Formula, System, Method, Remark, Result
a-InGaZnO4 cooled at a rate of 270 × 10¹² K/s, "O atom (bonded to 1 In and 3 Zn; 3.48 Å from the defect) at two interstitial H from a split H2 (charge 0; as one H on metal and a hydroxyl; the metals nearest to either H are Zn at 1.7 Å, In at 2.1 Å, Zn at 2.5 Å, Zn at 2.5 Å and In at 2.7 Å)", r2SCAN, not checked against measurements; a learned potential made the glass; with the core hole its sign may differ, initial-state ΔBE(O 1s) vs. the O mean in the defect-free film 0.05 eV; initial-state O 1s core-level binding energy shift relative to the same atom in the defect-free structure 0.39 eV
an N vacancy near the interface of Al2SiO5 on GaN(0001), "6.2 Å into the GaN from interface 2, the N face, (000-1), of GaN against Al2SiO5, at a site bonded to 4 Ga", HISS, one site in one model; the same calculation in HSE06 missed its lab check, "effective correlation energy U (negative for negative-U behavior), charge state +2 -0.14 eV; effective correlation energy U (negative for negative-U behavior), charge state +1 2.74 eV; effective correlation energy U (negative for negative-U behavior), charge state 0 0.07 eV"
the reaction Ru(Cp)* + H* → Ru* + CpH* on Ru(10-15), -, harmonic transition-state theory on rev-vdW-DF2, "this method missed its lab check on barriers; an adsorbate's ring lies on the surface, and has nearly left its metal; the saddle is only one stage's, and another may be higher; the barrier may be far too high, as the path may not begin at the reactant's lowest pose; DFT didn't follow the whole path", "log10 of the forward rate coefficient in s⁻¹ per surface site at 200 °C, for unit coverages of the reactants -3.9; log10 of the forward rate coefficient in s⁻¹ per surface site at 300 °C, for unit coverages of the reactants -1.0; log10 of the forward rate coefficient in s⁻¹ per surface site at 400 °C, for unit coverages of the reactants 1.1"
Si dangling bond back-bonded to three Si atoms near the HfO2/Si(001) interface, "0.7 Å into the Si from interface 2, the lower (001) face of Si against HfO2, total charge -1, reaction: Si-H + H in a bond of the channel → bare Si + H2", HSE06, "one path at one site in one model; the atom ends bonded to another, not bare; only one step of a longer route, starting from an intermediate; the products have a lower arrangement; this method missed its lab check", "reverse activation energy 0.80 eV; reaction energy, ΔE 0.18 eV"
product complex in the ReF5 + CH3F abstraction channel of the gas-phase ReF6 + CH3 reaction, triplet state, ωB97X-V, -, Σq_Hirshfeld (atoms of reactant 1) -0.28 e; integrated spin density on the atoms of reactant 1 2.00
amorphous In-Ga-Zn oxide (In:Ga:Zn = 5:1:6), "H atom (neighbours In at 1.88 Å (which has 4 O), In at 2.01 Å (5 O), In at 2.15 Å (5 O); nearest O at 2.45 and 2.54 Å) at an O vacancy with one H 3.5 Å away (charge 0; as H on metal; the missing O was bonded to 3 In; the metals nearest to the vacant site are In at 2.0 Å, In at 2.3 Å, In at 2.5 Å, In at 2.8 Å and Zn at 3.4 Å)", r2SCAN, not checked against measurements; a learned potential made the glass; it may ionize in a larger cell; this form is never the stable one in HSE06, isotropic ¹H HFCC 22.6 MHz; smallest-magnitude eigenvalue of the ¹H hyperfine matrix 21.5 MHz; ¹H hyperfine interaction along the principal axis of second-strongest coupling 21.8 MHz; principal hyperfine parameter Aii of ¹H (largest in magnitude) 24.4 MHz
β-ZrF4(100), "reaction Zr* + 4 F* + PEt3(g) → Zr vacancy + ZrF4(PEt3)(g) at a top Zr atom (originally bonded to 6 F), 1.54 nm² cell", ωB97M-V//r2SCAN+rVV10, not checked against measurements, ΔE_overall per atom removed 2.55 eV
cassiterite (SnO2), "nearest-neighbor Nb_Sn–Al_Sn pair, lowest formation energy configuration for each q", HSE06, not checked against measurements, "change in defect formation energy at -1.5% volumetric strain under hydrostatic deformation, charge state 0 -198 meV; change in defect formation energy at +1.5% volumetric strain under hydrostatic deformation, charge state 0 186 meV; formation energy at -2% (001) biaxial strain relative to the unstrained crystal, q = 0 -241 meV; formation energy at +2% (001) biaxial strain relative to the unstrained crystal, q = 0 177 meV; formation energy change ΔE_form of the defect in charge state 0 (uniaxial stress ∥ [100], -1% strain) -21 meV; formation energy change ΔE_form of the defect in charge state 0 (uniaxial stress ∥ [100], +1% strain) 22 meV"
aqueous H2O2/NH3 oxidation of the corner SiF-Si bond on an H-terminated Si10 cage representing Si(111), "1 mol dm⁻³ preassociated etchant, 3 further water molecules treated explicitly, oxidation in more than one elementary step", ωB97M-V/SMD//B3LYP-D4, this method missed its lab check, ΔG‡ component at 25 °C from the electronic energy in vacuum -8.9 kJ/mol; continuum solvation correction ΔΔG_solv to the free-energy barrier at 25 °C 0.5 kJ/mol; zero-point vibrational energy (ZPVE) contribution to the Gibbs energy of activation at 25 °C -4.8 kJ/mol; thermal enthalpy term ΔH‡_therm of the Gibbs energy of activation at 25 °C 2.7 kJ/mol; entropic contribution (−TΔS‡) to the Gibbs free energy of activation at 25 °C 51.3 kJ/mol
single Mo adatom at an A step (with a square microfacet) of fcc Co(111), -, transition-state theory on RPBE, "the same calculation in r2SCAN+rVV10 missed its lab check on barriers; the adatom is metastable, as it's lower once it enters or rearranges the surface; functionals disagree on its spin", hopping rate per path for step descent at 25 °C 0.16 s⁻¹; hopping rate per path for step descent at 100 °C 80 s⁻¹; hopping rate per path for step descent at 250 °C 98000 s⁻¹; hopping rate per path for step descent at 400 °C 5.1e+06 s⁻¹
hexagonal MoTe2, "Ni_i, chemical potentials referenced to the elemental phases", HSE06, a lower state may be missing; a hybrid suits this metal reservoir poorly; not checked against measurements, energy of defect formation with the Fermi level at the gap centre 0.67 eV; favoured charge state with the Fermi energy at the middle of the band gap 0.00 e; defect formation energy at the valence band maximum (q = +1) 0.18 eV; defect formation energy at the valence band maximum (q = 0) 0.67 eV; defect formation energy at the valence band maximum (q = -1) 1.81 eV
gaseous ReO3(OMe), name: methoxotrioxorhenium, binary-encounter-Bethe (BEB) theory on G0W0 levels//ωB97X-D3(BJ), not checked against measurements, total EI cross section (12 eV) 0.00771 Å²; total EI cross section (15 eV) 0.866 Å²; total EI cross section (20 eV) 3.41 Å²; total EI cross section (30 eV) 7.53 Å²; total EI cross section (50 eV) 11.6 Å²; total EI cross section (70 eV) 12.9 Å²